{"compound": "isomerization of the cyclic adsorbate cyclo[CCCCHCH]* to ring-opened CCHCHCC* on Ru(101̄5)", "method": "harmonic transition-state theory on optB88-vdW//rev-vdW-DF2", "remark": "the same calculation in rev-vdW-DF2 missed its lab check on barriers", "log10(k_f/s⁻¹) at 200 °C": 11.6, "log10(k_f/s⁻¹) at 300 °C": 11.9, "log10(k_f/s⁻¹) at 400 °C": 12.1, "log10 k_r (s⁻¹) for the reverse reaction at 300 °C": 1.7}